With r²SCAN, we obtain for an H atom (neighbours Ga at 1.81 Å (which has 4 O), In at 1.95 Å (5 O); nearest O at 2.40 and 2.47 Å) at interstitial H (charge -1; as H on metal; nearest metals Ga at 1.8 Å, In at 2.0 Å, Zn at 2.4 Å, In at 2.5 Å and Ga at 2.8 Å) in a-In–Ga–Zn–O with cation ratio In:Ga:Zn = 3:2:1 (remark: such values missed their lab check, which had only other elements; a learned potential made the glass; usually not the lowest form at this charge; includes a lasting rearrangement of the glass) an electric quadrupole coupling constant C_Q of the ²H nucleus of 0.058 MHz and a quadrupolar asymmetry of 0.13.
With r2SCAN+rVV10, we obtain for benzotriazole adsorbed on amorphous Si3N4 with 4.3 NH2 and 4.3 NH per 100 Å² of surface (1.16 nm² cell) (remark: not checked against measurements; one patch of a glass that a learned potential made; the slab has a lower form) a molecular adsorption energy (negative if bound) of -1.09 eV.